Calculations on Zn3Ag9Ca2 (C222) with r2SCAN yield a resistivity times mean free path along worst axis of 15.8 ×10⁻¹⁶ Ω m².

Calculations on Ru2La2I (P63/mmc) with r²SCAN+rVV10 yield a resistivity times mean free path along worst axis of 428 ×10⁻¹⁶ Ω m² and a spin polarisation of current of -22 %.

Calculations on Bi2AuPtSr (P21/m) with r²SCAN+rVV10 yield a resistivity times mean free path along worst axis of 51.6 ×10⁻¹⁶ Ω m².

Calculations on RhTl3O6 (R-3) with r2SCAN yield a resistivity times mean free path along worst axis of 353 ×10⁻¹⁶ Ω m².

Calculations on Zn4RhNi15 (P4/mmm) with r2SCAN yield a resistivity times mean free path along worst axis of 20.0 ×10⁻¹⁶ Ω m² and a spin polarisation of current of 36 %.

With r²SCAN+rVV10, we obtain for Sb4PTe7 (P-3m1) a resistivity times mean free path along worst axis of 86.3 ×10⁻¹⁶ Ω m².

With r²SCAN+rVV10, we obtain for Mn3Te8 (R-3) a resistivity times mean free path along worst axis of 41.8 ×10⁻¹⁶ Ω m² and a spin polarisation of current of 100 %.

With r2SCAN, we obtain for CrTiGe (Pnma) a resistivity times mean free path along worst axis of 98.5 ×10⁻¹⁶ Ω m².

With r2SCAN, we obtain for Zn4Cu3Ti (P4/mmm) a resistivity times mean free path along worst axis of 33.2 ×10⁻¹⁶ Ω m².

Calculations on Ti3Co (Cmcm) with r2SCAN yield a resistivity times mean free path along worst axis of 65.1 ×10⁻¹⁶ Ω m².

With r2SCAN, we obtain for SnTi4C2P (P-6m2) a resistivity times mean free path along worst axis of 62.2 ×10⁻¹⁶ Ω m².

With r2SCAN, we obtain for C14 Laves phase Tc2Sc (P63/mmc) a resistivity times mean free path along worst axis of 10.3 ×10⁻¹⁶ Ω m².